ωB97M-V//ωB97X-D3(BJ) predicts that the gas-phase dissociative ionization e⁻ + NbF5(NCMe) → NbF4(NCMe) + F⁺ + 2 e⁻ (NCMe: acetonitrile) (remark: not checked against measurements) has a thermochemical threshold energy at 0 K of 22.67 eV.
DFT-r2SCAN predicts that cleavage through a sheet of Zn on Mo sites in the (100) plane of Mo (Im-3m) (2.52 Zn per nm² or 1 per 4 primitive cells of the plane, neutral cell, cut between atomic planes 1.58 Å apart) (remark: this method missed its lab check; r2SCAN probably overstates the clean faces' magnetism) has a change in the relaxed work of separation per Zn atom (its segregation energy from the crystal to the new surface, negative if it embrittles) of -1.93 eV and a relative change in the relaxed work of separation (from the pure crystal's) of -11.4 %.
DFT-PBEsol predicts that the band of the As-S stretch of S bonded to As and two Ga (one mode per cell) on GaAs(100)-(2×2), ending in As-S pairs (A_cell = 1.3 nm²) has a harmonic wavenumber of 304 cm-1.
r²SCAN+rVV10//rev-vdW-DF2 predicts that H2 adsorbed on Al/Ir-terminated IrAl(110) precovered with 4.9 I per nm² (1.02 nm² cell) (remark: the same calculation in rev-vdW-DF2 missed its lab check on clean surfaces; it may split as it lands) has an adsorption energy (negative if bound) of -0.07 eV and a change in adsorption energy from the clean surface (positive if weaker) of -0.03 eV.
r²SCAN+rVV10 predicts that HBr on the bare nickel (100) surface (associative (non-dissociative) adsorption at 1.04 nm⁻²) (remark: this method missed its lab check; at best metastable, as a reacted form is lower in r2SCAN+rVV10) has an adsorption energy (negative if bound) of -0.56 eV.
r²SCAN+rVV10 gives an MFM capacitor of tetragonal (P4mm) PbZr0.5Ti0.5O3 (001) with its Rh-terminated RhAl(001) top and bottom electrodes shorted (17 cation planes thick, ending in PbO, ordered alloy, CsCl-type RhAl strained to fit the film, abrupt single-domain model, planes counted from the interface that the polarization points away from) (remark: not checked against measurements; the electrode is strained by up to 5.2%) a mean cation Bader charge in cation plane 1 of 1.35 e, a mean cation Bader charge in cation plane 2 of 2.45 e, a mean cation Bader charge in cation plane 3 of 1.40 e, a mean cation Bader charge in cation plane 4 of 2.46 e, a mean cation Bader charge in cation plane 5 of 1.40 e and a mean cation Bader charge in cation plane 6 of 2.46 e.
HSE06+rVV10 on r²SCAN+rVV10 geometries predicts that one Ta atom on suspended single-layer 1H-MoTe2 with one O substituting for Te on the upper side (remark: the same calculation in r2SCAN+rVV10 missed its lab check; the top is a crossing of two electronic states; the path crosses beside the opening) has an energy relative to the free atom (at the transition state for passing through) of -2.33 eV and an energy relative to an adatom on the pristine sheet (at the transition state for passing through) of 0.08 eV.
HSE06 on r²SCAN geometries predicts that heavily beryllium-doped SiGe (F-43m, 1.5×10²¹ dopant atoms/cm³ on 6.25% of the germanium sites) (chemically ordered alloy, periodic neutral impurities, r2SCAN lattice of the undoped host, spin-orbit coupling neglected) (remark: not checked against measurements) has a band velocity relative to the undoped band's (corrected for the array's band folding, at the Fermi surface) of 1, a spectral weight kept by the unfolded band (at the Fermi surface) of 84 %, a share of the band on Be (at the Fermi surface) of 3.7 % and a share of the band on the replaced atom before doping (at the Fermi surface) of 3.7 %.
PBEsol ΔSCF on r²SCAN+rVV10 geometries predicts that a C atom (in C4H10Ga; bonded to 2 H, C and Ga; one of 2 alike) of reacted GaEt3 (split into C4H10Ga (on Ge) and C2H5 (on Ge)) on bare Ge(100) in the p(2×2) buckled-dimer reconstruction (areal coverage of 0.78 per square nanometer) (remark: its lab check passed, but had no case like this; other products may be lower) has a core-level C 1s binding energy (from the vacuum level of the adsorbate-free surface, calibrated to one measured line) of 288.22 eV.
LAK on r²SCAN geometries gives an O atom (bonded to 3 Ga; 3.66 Å from the defect) at an O vacancy (charge +2; the missing O was bonded to 1 In and 2 Ga; nearest metals Ga at 2.1 Å, In at 2.3 Å, Ga at 3.1 Å, Ga at 3.5 Å and In at 3.6 Å) in amorphous In-Ga oxide (In:Ga = 1:5) (remark: such values missed their lab check; a learned potential made the glass) a quadrupole coupling C_Q of ¹⁷O of -4.87 MHz.
DFT-HSE06 gives platinum at an interstitial site in GaN (gallium mononitride) (charge +3, spin 1/2, about C1 symmetry, nucleus: N with 4 Ga at 1.96 to 2.03 Å and 1 Pt at 2.39 Å, 2.39 Å from the atom with the most spin) (remark: this charge is never the stable one) a principal ¹⁴N hyperfine value (smallest in size) of 26.4 MHz, a principal ¹⁴N hyperfine value (middle in size) of 26.8 MHz, a principal ¹⁴N hyperfine value (largest in size) of 61.0 MHz and a core-polarization part of the isotropic ¹⁴N hyperfine coupling of -11.5 MHz.
PBEsol ΔSCF on r²SCAN+rVV10 geometries predicts that a Cl atom (in ClF; bonded to F, and to O of the surface) of reacted ClF3 (split into ClF2 (on In and O) and F (on In)) on (111)-oriented bixbyite In2O3 with a bare surface (areal coverage of 0.56 per square nanometer) (remark: its lab check passed, but had no case like this; other products may be lower; less sure, as electrons probably drifted into a level that the hole pulls down) has a core-level Cl 2p3/2 binding energy (from the vacuum level of the adsorbate-free surface, calibrated to one measured line) of 208.89 eV.
binary-encounter-Bethe (BEB) theory on G0W0 levels//ωB97X-D3(BJ) gives gaseous B(OiPr)3 (name: triisopropoxyborane) (remark: not checked against measurements) an electron energy at the peak of the ionization cross section of 78 eV.
RPBE gives intergranular tungsten diffusion along the Σ3(111)[1-10] symmetrical tilt boundary in fcc iridium (remark: the same calculation in r2SCAN missed its lab check) an activation energy including any defect formation (along [1-10]) of 3.87 eV, an activation energy including any defect formation (along [11-2]) of 3.87 eV, an activation energy in the easiest direction minus the bulk's of -0.71 eV and an activation energy in the easiest direction minus the bulk's, plus the segregation energy of -0.78 eV.
transition-state theory on r²SCAN+rVV10 predicts that an isolated Ga adatom on H-terminated 4H-SiC(0001) (one H per topmost Si) (remark: this method missed its lab check on barriers; may depend on the cell and k-mesh; only a scale, as the barrier is under 3 kT) has a rate per path of hopping in the easiest direction (25 °C) of 3.1e+11 s⁻¹, a rate per path of hopping in the easiest direction (100 °C) of 4e+11 s⁻¹, a rate per path of hopping in the easiest direction (250 °C) of 5.4e+11 s⁻¹ and a rate per path of hopping in the easiest direction (400 °C) of 6.4e+11 s⁻¹.
r²SCAN with a full core hole predicts that an O atom (neighbours Ga at 1.84 Å (which has 5 O), Ga at 1.85 Å (4 O), Ga at 1.94 Å (5 O), Ga at 2.30 Å (5 O)) in amorphous gallium-zinc oxide (5:1 Ga:Zn) (no defects, quench #2, broadening = 1 eV, energy calibrated to expt. ZnO peak) (remark: not checked against measurements; a learned potential made the glass) has a peak cross-section of the O K-edge absorption (1st of 4 peaks) of 1.16 Mb, a peak cross-section of the O K-edge absorption (2nd of 4 peaks) of 1.01 Mb, a peak cross-section of the O K-edge absorption (3rd of 4 peaks) of 0.66 Mb and a peak cross-section of the O K-edge absorption (4th of 4 peaks) of 0.44 Mb.
HSE06//r²SCAN+rVV10 gives an adsorbed Al monomer on ML 1T-HfSe2 (remark: the same calculation in r2SCAN+rVV10 missed its lab check on barriers; the program warned about an electronic state; may depend on the cell and k-mesh) a hopping diffusion barrier in the easiest direction of 0.165 eV.
DFT-PBEsol gives Ti migration along the fcc Al Σ11 (332)[1-10] symmetric tilt GB (remark: the same calculation in r2SCAN missed its lab check; may depend on the cell's width) an activation energy in the easiest direction minus the bulk's of -0.87 eV and an activation energy in the easiest direction minus the bulk's, plus the segregation energy of -0.92 eV.
HSE06 ΔSCF on r²SCAN geometries predicts that a Ga atom (with a share of the trapped electrons; neighbours O at 1.87, 1.89 and 2.10 Å; nearest metal Ga at 2.55 Å; 1.47 Å from the defect) at an O vacancy (charge 0; the missing O was bonded to 2 Ga and 1 Zn; nearest metals Ga at 1.5 Å, Ga at 1.7 Å, Ga at 3.5 Å, Ga at 3.6 Å and Zn at 3.6 Å) in amorphous gallium-zinc oxide (1:1 Ga:Zn) (remark: not checked against measurements; a learned potential made the glass; includes a lasting rearrangement of the glass) has a core-level Ga 2p binding-energy shift (relative to its element's mean in the defect-free film) of 0.14 eV.
r²SCAN with HSE06 band edges gives aluminum-site silicon in ordered In0.25Al0.75As (P-43m) (ordered alloy) (remark: this method missed its lab check on levels) a zero phonon line (hole capture at charge -1) of 1.97 eV, a relaxation energy (hole capture at charge -1) of 1.16 eV, a mean phonon energy (hole capture at charge -1) of 18 meV, a lower bound on the Huang Rhys factor (hole capture at charge -1) of 63.7, a classical barrier to nonradiative capture (hole capture at charge -1) of 0.14 eV and an emission width at 300 K (hole capture at charge -1) of 0.59 eV.
DFT-r2SCAN gives Al on Y's site next to Ca on Y's site in cubic Y2O3 (Ia-3) (charge -1, C1 symmetry, further mode above the host's phonon bands: the 2nd highest of 2, largest on an O with 3 Y as neighbours) a harmonic wavenumber of 636 cm-1.
r²SCAN+rVV10 predicts that (Be, Zr)-codoped w-GaN with Be on 4.17% and Zr on 4.17% of cation sites (unstressed, one Ga44Be2Zr2N48 SQS, uniform polarity inversion across the flat-layer hexagonal state) (remark: this method missed its lab check; real films switch at far lower fields) has an intrinsic coercive field from the path's steepest slope (forward) of 34.6 MV/cm and an intrinsic coercive field from the path's steepest slope (backward) of 34.2 MV/cm.
DFT-r2SCAN predicts that an In atom (bonded to 4 O; to 5 O without the defect; 2.60 Å from the defect) at an O vacancy (charge +2; the missing O was bonded to 1 In and 3 Zn; nearest metals Zn at 2.2 Å, Zn at 2.2 Å, In at 2.6 Å, Zn at 2.6 Å and Zn at 3.5 Å) in amorphous indium-zinc oxide (1:3 In:Zn) (remark: such values missed their lab check, which had only other elements; a learned potential made the glass) has a quadrupole coupling C_Q of ¹¹⁵In of -292 MHz and a field-gradient asymmetry η of 0.38.
rev-vdW-DF2 gives the band of the O-H stretch of hydrogen-bonded OH bonded to Si (one mode per cell) at the reacting site after the step O-H* + SiMe3Cl → O-SiMe2Cl* + CH4 on amorphous SiO2 with 4.1 OH per nm² (1.5 nm² cell) (remark: one small patch, and a learned potential made the glass; the product may have lower forms) a mean length of the stretching bonds of 0.985 Å.